DFT results

- amorphous Si3N4 with 4.3 NH2 and 4.3 NH per nm², reaction N-H* + SiH3Cl → N-SiH3* + HCl, 1.16 nm² cell, gas at 10 Pa: transition-state theory on ωB97M-V//r2SCAN+rVV10 (remark: r2SCAN+rVV10 missed its lab check on sticking probabilities; its edge-sharing tetrahedra may be unusually reactive; one patch of a glass that a learned potential made; the adsorbed by-product has given its proton to another atom; the slab has a lower form) log10 of the net rate per site in s⁻¹, ignoring competing reactions (150 °C) 1.2, log10 of the net rate per site in s⁻¹, ignoring competing reactions (250 °C) 1.0, log10 of the net rate per site in s⁻¹, ignoring competing reactions (350 °C) 0.9, log10 of the net rate per site in s⁻¹, ignoring competing reactions (450 °C) 0.8
- Zn0.67Mg0.33O (wurtzite, [V_O] = 2.08% of O sites, uncompensated), stress-free, one quasi-random Zn32Mg16O47 cell: r2SCAN+rVV10 density 4.819 g/cm³, effective polar phonon frequency (perpendicular to c) 432 cm-1, effective polar phonon frequency (along c) 403 cm-1
- Mo(110), with half a layer of O in threefold hollows (2×1), etch step HBr(g) → Br (on 3 Mo) + H (on 1 O) (HBr splitting its H-Br bond, starting over Mo and O), 1.12 nm² cell: RPBE//r2SCAN+rVV10 (remark: not checked against measurements) adsorption energy before reaction (negative if bound) 0.15 eV, reaction energy (from the separated reactants to the product) -0.69 eV
- a-HfO2 (6.7 OH/nm²), reaction OH* + HexSH → C6H13S* + H2O (HexSH = hexanethiol), 1.19 nm² cell: rev-vdW-DF2//r2SCAN+rVV10 (remark: r2SCAN+rVV10 missed its lab check on barriers; a higher saddle may lie on the way; an approximate top, which may be no true saddle; one patch of a glass that a learned potential made) activation barrier (from the adsorbed state) 0.40 eV, transition-state energy (relative to the separated reactants) -0.68 eV
- bixbyite In2O3, P at the O position (P_O), charge +1, P relaxed off the site, no free-carrier scattering: HSE06 (partly with r2SCAN force constants) + T-matrix and Boltzmann transport (remark: the same calculation in r2SCAN missed its lab check on dopants that give free carriers; the defect's scattering is probably a little low) lattice thermal conductivity at 300 K (1e17 defects/cm³) 12.8 W/(m K), lattice thermal conductivity at 300 K (1e18 defects/cm³) 12.7 W/(m K), lattice thermal conductivity at 300 K (1e19 defects/cm³) 12.4 W/(m K), lattice thermal conductivity at 300 K (1e20 defects/cm³) 10.2 W/(m K), lattice thermal conductivity at 300 K (1e21 defects/cm³) 5.81 W/(m K)
- SiPh(OMe)3 adsorbed on bare RuO2(110), coverage 0.85 per nm², intact: r2SCAN+rVV10 (remark: the slab's magnetism is unchecked; the slab's magnetism is probably much exaggerated; at best metastable, as a reacted form is lower in r2SCAN+rVV10) net Bader charge on the adsorbate 0.21 e, work function change on adsorption -1.15 eV, magnitude of the adsorbate's Hirshfeld spin moment 0.02 μB
- Ti2AlC [P63/mmc], O trapped at a vacancy of C, O next to 6 Ti, including the vacancy's formation, O taken from H2O with release of H2, removed C referred to the pure element: RPBE on rescaled r2SCAN geometries (remark: not checked against measurements) solution energy (without zero-point energy) -0.63 eV, solution energy (with zero-point energy from r2SCAN) -0.84 eV
- gaseous MoOCl(NMe2), name: chloro(dimethylamido)oxomolybdenum: ωB97M-V//ωB97X-D3(BJ) (remark: a ground state's spin is unsure) change in the cation's energy on relaxing from the neutral's geometry -0.44 eV, change in the anion's energy on relaxing from the neutral's geometry -0.17 eV
- amorphous In-Ga oxide (In:Ga = 1:1), In atom (neighbours O at 2.07, 2.15, 2.16, 2.19 and 2.30 Å; nearest metal Ga at 3.08 Å; 4.47 Å from the defect) at interstitial H (charge 0; as H on metal; nearest metals Ga at 1.9 Å, Ga at 2.5 Å, In at 2.7 Å, Ga at 2.7 Å and In at 2.7 Å): r2SCAN (remark: a learned potential made the glass; this form is never the stable one in HSE06) net s spin on the atom (in its PAW sphere) 0.003 electrons, net p spin on the atom (in its PAW sphere) 0.004 electrons, net d spin on the atom (in its PAW sphere) 0.001 electrons
- In-Ga-Zn oxide (amorphous, 1:4:1 metal atomic ratio), O atom (bonded to 1 In and 2 Ga at 1.87 to 2.18 Å), defect-free, quenched sample 1: r2SCAN (remark: such values missed their lab check; a learned potential made the glass) quadrupole coupling C_Q of ¹⁷O 5.88 MHz, field-gradient asymmetry η 0.11
- isolated system of one neutral strontium atom and one neutral antimony atom, lowest electronic state found, relative to the separate atoms: scalar-relativistic PBE0 (remark: not checked against measurements) interaction energy (2.2 Å apart) 2.148 eV, interaction energy (2.4 Å apart) 0.447 eV, interaction energy (2.6 Å apart) -0.537 eV, interaction energy (2.8 Å apart) -0.995 eV
- 4H-SiC, defect pair of the C self-interstitial and Ti at the Si position (C_i–Ti_Si), 4H polytype, charge 0, Cs symmetry, local vibrational mode: the highest of 3, mainly a stretch of C-C: r2SCAN isotope shift of the harmonic wavenumber (¹³C in place of ¹²C at the defect's C) -34.3 cm-1, isotope shift of the harmonic wavenumber (¹³C in place of ¹²C at a C 1.34 Å from the defect's C) -24.5 cm-1
- Ir(111)-(2×2) with 0.25 ML of O in fcc sites, N atom (in C10H28N5Ta; bonded to 2 C and Ta; N-C 1.45 to 1.46 Å, N-Ta 2.01 Å; one of 3 alike) of reacted Ta(NMe2)5 (split into C10H28N5Ta (on Ir and O) and 2 × H (on Ir)), coverage 0.98 per nm²: r2SCAN+rVV10 (remark: other products may be lower) height above the adsorbate-free surface's top heavy atom 3.0 Å
- MoSi2 [I4/mmm], free-standing [001] NW (diameter 1.28 nm), 75 atoms per repeat, as Mo25Si50, 300 K, current along the wire: RPBE on rescaled r2SCAN geometries (remark: not checked against measurements; functionals differ widely on its moments; its moments gain little, and may vanish with more k-points; the k-mesh may miscount a channel) ballistic conductance 6.14 G₀, ballistic conductance per cross-sectional area 0.365 ×10¹⁵ S/m², ratio to the bulk's ballistic conductance per area 2.80, ratio to the bulk's conductivity (at the same constant relaxation time) 1.73
- α-cristobalite SiO2 (101) with silanol number αOH = 4.9 nm⁻² (single silanols), O atom (in Cl3H2HfO3Ti; bonded to H and Hf; accepting an H bond from O) of the adsorbed product of the step Hf-O-H* + TiCl4 → Hf-O-TiCl3* + HCl (earlier: HfCl4 binds at O-H and loses Cl as HCl, then H2O replaces the grafted group's Cl with OH, releasing HCl (three times)), coverage 0.61 per nm²: PBEsol ΔSCF on r2SCAN+rVV10 geometries (remark: its lab check passed, but had no case like this; the product may have lower forms) core-level O 1s binding energy (from the vacuum level of the adsorbate-free surface, calibrated to one measured line) 538.18 eV, core-level O 1s binding-energy shift (relative to the substrate's own line) 0.24 eV
- NiSi [Pnma], interstitial N, most stable site, N next to 2 Si and 3 Ni, N taken from N2 gas: RPBE on rescaled r2SCAN geometries (remark: not checked against measurements) solution energy (without zero-point energy) 2.23 eV, solution energy (with zero-point energy from r2SCAN) 2.27 eV
- Sb on Sn's site in free-standing monolayer SnSe (puckered): HSE06 (remark: one charge is never the lowest in HSE06 (negative U); such values missed their lab check) transition level above valence band (+1/0) 1.18 eV, transition level below conduction band (+1/0) 0.42 eV, transition level relative to the vacuum level (+1/0) -3.59 eV, transition level above valence band (0/-1) 0.87 eV, transition level below conduction band (0/-1) 0.73 eV, transition level relative to the vacuum level (0/-1) -3.91 eV
- L1₁-ordered PtCu, r2SCAN structure: LAK mean Fermi velocity 8.86 ×10⁵ m/s
- gas-phase reaction RhI3 + NH3 → RhI2(NH2) + HI: ωB97M-V//PBE0-D3(BJ) (remark: not checked against measurements; the saddle lies below the separated products; the barrier from the reactants' complex may be much higher) activation enthalpy at 298 K (one step, from separated reactants) 58.4 kJ/mol, Gibbs energy of activation at 298 K and 1 bar (one step, from separated reactants) 99 kJ/mol, Gibbs energy of activation at 500 K and 1 bar (one step, from separated reactants) 127 kJ/mol, Gibbs energy of activation at 700 K and 1 bar (one step, from separated reactants) 154 kJ/mol
- aqueous conversion of [Pb(C2H6O7P2)(H2O)3] (square pyramidal, singlet, ligand bound by 2 phosphoryl O, protonated at alcohol O and phosphoryl O ×2) to [Pb(C2H6O7P2)(H2O)2] (seesaw, singlet, ligand bound by 2 phosphoryl O, protonated at alcohol O and phosphoryl O ×2), balanced by liquid water; ligand, in any protonation state: 1-hydroxyethane-1,1-diphosphonate: ωB97M-V/SMD//B3LYP-D4 with 12 explicit outer waters and a learned potential's vibrations (remark: not checked against measurements; unsure by about 10 kJ/mol) standard Gibbs energy change at 25 °C 6.0 kJ/mol
- gaseous CH2=CHCN⁺, doublet, cation of: acrylonitrile: ωB97X-D3(BJ) C-H bond length 1.087 Å, shortest C-C bond length 1.387 Å, longest C-C bond length 1.398 Å, C-N bond length 1.171 Å
- Sn adatom on a free-standing 1H-TaS2 monolayer containing a single top-layer S vacancy, at the transition state for passing through: rev-vdW-DF2 deformation energy of the sheet 5.63 eV
- interstitial O at the asymmetric 22° grain boundary (10 -9 -1 7)/(5 -11 6 7) in hcp Ru, site ranked 129 of 136 from the most stable by a learned potential, 0.84 solute atoms per nm²: r2SCAN (remark: the solute changed the boundary's structure) shortest O-Ru distance 1.90 Å, Bader charge of the O solute -0.98 e, Voronoi volume of the O solute 10.0 Å³
- Os2Al3-type Ru2Al3(110) with one adsorbed C atom per cell, 155 Å² surface cell: r2SCAN + Boltzmann transport (remark: this method missed its lab check on pure metals) diffuseness 1 - p of electron scattering (share of drift momentum lost, 0 if specular) 0.485, added resistivity times thickness per surface of a thick film (averaged over current directions) 24.70 μΩ cm nm, added resistivity times thickness per surface of a thick film (current along [1-10]) 18.86 μΩ cm nm, added resistivity times thickness per surface of a thick film (current along [001]) 30.51 μΩ cm nm, diffuse-scattering cross-section per defect 10.3 Å², rise in resistivity times thickness over the clean surface's, scaled to one defect per nm² 5.24 μΩ cm nm
- wurtzite Al0.67Sc0.33N with substitutional Zn (4.17% of cations) and substitutional O (4.17% of anions), stress-free, one quasi-random Al30Sc16Zn2N46O2 cell: r2SCAN (remark: the same calculation in r2SCAN+rVV10 missed its lab check) electromechanical coupling kt² 23.8 %
- ScAl [Pm-3m], Cl at a vacancy trap on the Al sublattice, Cl next to 1 Al and 4 Sc, including the vacancy's formation, Cl taken from HCl with release of H2, removed Al referred to the pure element: r2SCAN+rVV10 on rescaled r2SCAN geometries (remark: not checked against measurements) solution energy (without zero-point energy) 1.03 eV, solution energy (with zero-point energy from r2SCAN) 1.03 eV
- cuprite Cu2O, vacant O site (Vac_O), in its lowest form at each charge: HSE06 (remark: not checked against measurements) change in formation energy at a hydrostatic volume change of -1.5% (charge 0) -201 meV, change in formation energy at a hydrostatic volume change of +1.5% (charge 0) 186 meV, change in formation energy at -2% biaxial strain in the (001) plane (charge 0) -76 meV, change in formation energy at +2% biaxial strain in the (001) plane (charge 0) 72 meV, change in formation energy at -1% strain under uniaxial stress along [110] (charge 0) -11 meV, change in formation energy at +1% strain under uniaxial stress along [110] (charge 0) 13 meV
- gas-phase dissociative ionization e⁻ + Zr(NEt2) → Zr⁺ + NEt2 + 2 e⁻: ωB97M-V//ωB97X-D3(BJ) (remark: not checked against measurements; a ground state's spin is unsure; an atom's spin-orbit lowering may be too small) thermochemical threshold energy at 0 K 9.93 eV
- substitutional nitrogen impurity (N_O) in amorphous In-Ga-Zn-O of composition In:Ga:Zn = 1:2:1, charge 0, with N bonded to Zn at 1.90 Å, Zn at 1.93 Å, Ga at 1.97 Å, Zn at 2.07 Å: r2SCAN (remark: a learned potential made the glass) Bader charge of that N -1.27 e
- hydroxylated (-111) surface of monoclinic ZrO2, with 4.5 bridging OH groups per nm², reaction [C5H13O2Si]* + Hf(NMe2)4 → NMe2* + [C5H13O2Si]Hf(NMe2)3* (Hf(NMe2)4 = tetrakis(dimethylamido)hafnium) at a full inhibitor layer of trimethoxy(propyl)silane (bound by Si(nPr)(OMe)3 + H* → SiC5H13O2* + CH4O; 2.3 per nm²), 1.33 nm² cell, gas at 10 Pa: transition-state theory on r2SCAN+rVV10 (remark: not checked against measurements; from a constrained structure, not a true saddle; the final products' energy is unknown; with estimated vibrations) log10 of the net rate per site in s⁻¹, ignoring competing reactions (150 °C) -46.9, log10 of the net rate per site in s⁻¹, ignoring competing reactions (250 °C) -39.5, log10 of the net rate per site in s⁻¹, ignoring competing reactions (350 °C) -34.4
- product complex of the gas-phase ligand exchange Rh(CH2CHCH2)(CO)2 + SiH3N(CH3)2 → Rh(N(CH3)2)(CO)2 + SiH3CH2CHCH2, singlet: ωB97M-V//ωB97X-D3(BJ) (remark: not checked against measurements) enthalpy at 298 K relative to the separated reactants 86.1 kJ/mol
- the gas-phase dissociative electron attachment e⁻ + ZrF4(NMe3) → ZrF3(NMe3) + F⁻: ωB97M-V//ωB97X-D3(BJ) (remark: not checked against measurements) thermochemical threshold energy at 0 K 3.47 eV